Calculated properties

| Formula | Symmetry | Theory | ΔH$_{f}$ [eV/atom] |
|---|---|---|---|
| LaNiGe$_{2}$ (lanthanum nickel germanide) | Cmcm, no. 63 | DFT (PBEsol) | -0.83 |
| Zr$_{3}$Ti$_{3}$GaBiSb | P$\bar{6}$, no. 174 | MACE-MPA-0 (machine-learned potential) | -0.50 |